VTa2O6 in P42/mnm, #136, Ni at the vanadium position (Ni_V), 1 out of 4; WC (remark: not the ground state; doubtful: the moment doesn't fit the electron count, so bands are partly filled on this k-mesh); total magnetic moment per cell 10.08 μB; largest local spin magnetic moment μ_spin 2.288 μB
VSr3Si2O8 in P-3m1, #164, P at the Si position (P_Si), 1 out of 6; PBEsol (remark: doubtful: the moment doesn't fit the electron count, so bands are partly filled on this k-mesh); total magnetic moment per cell 9.873 μB; largest local spin magnetic moment μ_spin 2.359 μB
SnS2 in R-3m, #166, Fe at the Sn position (FeSn) (site 1 of 2), 1 out of 12; PBEsol+SOC; total magnetic moment per cell 2 μB; largest local spin magnetic moment μ_spin 1.915 μB; maximum absolute site-resolved orbital moment m_orb 0.190 μB
ordered Sn1.5GeSi0.5N4 in R3m, #160, C at the N position (CN) (site 1 of 4), 1 out of 32; HSEsol; total magnetic moment per cell 1 μB; largest local spin magnetic moment μ_spin 0.274 μB
GaCsS3 in P21/c, #14, Sn at the Ga position (SnGa), 1 out of 8; LDA; total magnetic moment per cell 1 μB; largest local spin magnetic moment μ_spin 0.220 μB
In2Ba3O5Se in P4/mmm, #123, Bi at the Se position (BiSe), 1 out of 4; r2SCAN+D3(BJ)-ATM; total magnetic moment per cell 1 μB; largest local spin magnetic moment μ_spin 0.589 μB
SnFeMnTa in F-43m, #216, neutral Mn monovacancy (VMn), 32-atom simulation cell; PBEsol (remark: doubtful: the moment doesn't fit the electron count, so bands are partly filled on this k-mesh); total magnetic moment per cell 0.776 μB; largest local spin magnetic moment μ_spin 0.199 μB
Ta2Ba2O7 in Cmcm, #63, neutral Ba monovacancy (VBa) (12-fold site), 44-atom simulation cell; MGGAC; total magnetic moment per cell 1.971 μB; largest local spin magnetic moment μ_spin 0.144 μB
MoW4O12 in I4/mmm, #139, neutral native O interstitial (O_i), 34-atom simulation cell; HSE06 (remark: doubtful); total magnetic moment per cell 2.747 μB
Ca2GeO4 in Fddd, #70, B at the Ge position (BGe), 1 out of 4; LDA; total magnetic moment per cell 1 μB; largest local spin magnetic moment μ_spin 0.255 μB
2H-NiBaO3, W at the Ni position (WNi), 1 out of 6; PBEsol+U; total magnetic moment per cell 2 μB; largest local spin magnetic moment μ_spin 0.878 μB
AuRbCsP in Amm2, #38, neutral Au monovacancy (VAu), 32-atom simulation cell; LDA (remark: doubtful: the moment doesn't fit the electron count, so bands are partly filled on this k-mesh); total magnetic moment per cell 0.741 μB; largest local spin magnetic moment μ_spin 0.098 μB
sphalerite ZnTe, Zr at the Zn position (ZrZn), 1 out of 16; r2SCAN+D3(BJ)-ATM; total magnetic moment per cell 2 μB; largest local spin magnetic moment μ_spin 1.178 μB
CuLaBaS2Se in Cmcm, #63, neutral Ba monovacancy (VBa), 36-atom simulation cell; r2SCAN (remark: doubtful: the moment doesn't fit the electron count, so bands are partly filled on this k-mesh); total magnetic moment per cell 1.726 μB; largest local spin magnetic moment μ_spin 0.231 μB
NbBiO4 in I41/a, #88, neutral Nb antisite on the Bi site (NbBi), 24-atom simulation cell; TM; total magnetic moment per cell 1.999 μB; largest local spin magnetic moment μ_spin 1.362 μB
In4Al3As2Sb5 in Cm, Pb substituting for In (site 3 of 4), 1 in 12; HSEsol (remark: doubtful); total magnetic moment per cell 0.500 μB; largest local spin magnetic moment μ_spin 0.054 μB
PdLa2BaO5 in P4/mbm, #127, Cl at the O position (ClO) (6-fold site), 1 out of 20; PBEsol; total magnetic moment per cell 1 μB; largest local spin magnetic moment μ_spin 0.552 μB
Zr3SiO8 in I-42m, #121, neutral Zr monovacancy (VZr) (4-fold site), 24-atom simulation cell; BLYP; total magnetic moment per cell 4 μB; largest local spin magnetic moment μ_spin 0.695 μB
In5Ga2P4As3 in Cm, neutral As vacancy (site 3 of 3), 42-atom cell; HSE06 (remark: doubtful); total magnetic moment per cell 0.500 μB; largest local spin magnetic moment μ_spin 0.077 μB
GaSe in P-6m2, #187, Hf at the Ga position (HfGa) (site 1 of 2), 1 out of 16; TM; total magnetic moment per cell 0.907 μB; largest local spin magnetic moment μ_spin 0.331 μB
CrZr3Hf2N6 in P-3m1, #164, Mo at the Hf position (MoHf), 1 out of 6; HSE06 (remark: doubtful); total magnetic moment per cell 8.447 μB
MgLa2GeO6 in R-3, As substituting for O, 1 in 18; r2SCAN+rVV10 (remark: doubtful); total magnetic moment per cell 0.125 μB; largest local spin magnetic moment μ_spin 0.039 μB
matlockite-type CaHCl, neutral Cl monovacancy (VCl), 48-atom simulation cell; r2SCAN; total magnetic moment per cell 1 μB; largest local spin magnetic moment μ_spin 0.030 μB
Fe4ZnMnO8 in F-43m, #216, Cd at the Fe position (CdFe), 1 out of 8; r2SCAN; total magnetic moment per cell 44 μB; largest local spin magnetic moment μ_spin 4.188 μB
K2NaSbCl6 in R3, neutral Cl interstitial, 30-atom cell; TASK; total magnetic moment per cell 1 μB; largest local spin magnetic moment μ_spin 0.257 μB
CuRbCs4O2Se in P4/mmm, #123, Ba at the Rb position (BaRb), 1 out of 4; r2SCAN; total magnetic moment per cell 0.992 μB; largest local spin magnetic moment μ_spin 0.012 μB
ordered Ba0.5Sr0.5Ga2O4 in P-31m, #162, neutral Ga monovacancy (VGa), 42-atom simulation cell; r2SCAN+rVV10; total magnetic moment per cell 3 μB; largest local spin magnetic moment μ_spin 0.587 μB
PuSrO4 in R-3m, #166, neutral Pu antisite on the Sr site (PuSr), 24-atom simulation cell; N12; total magnetic moment per cell 14 μB; largest local spin magnetic moment μ_spin 3.667 μB
Ge6SnSe8, As substituting for Se (site 4 of 4) in a sheet, 1 in 16; r2SCAN; total magnetic moment per cell 1 μB; largest local spin magnetic moment μ_spin 0.164 μB
InSc2Y3N6 in P2/m, #10, C at the N position (CN) (next to 2 Sc and 4 Y), 1 out of 12; r2SCAN (remark: doubtful: the k-mesh, or the interpolation on it, may be too coarse); total magnetic moment per cell 0.259 μB; largest local spin magnetic moment μ_spin 0.136 μB
Ti2ZrO6 in C2, #5, neutral Zr monovacancy (VZr), 36-atom simulation cell; PBEsol; total magnetic moment per cell 2 μB; largest local spin magnetic moment μ_spin 0.391 μB
wolframite-type MgWO4 in P2/c, Co substituting for Mg, 1 in 8; vdW-DF2; total magnetic moment per cell 3 μB; largest local spin magnetic moment μ_spin 2.552 μB